tetragonal RbK3Na4S4 (I4mm), applied [100]–[001] shear of +1.8% / PET-OMat-S (machine-learned potential) / E_strain 0.339 meV per atom / shear stress 0.215 GPa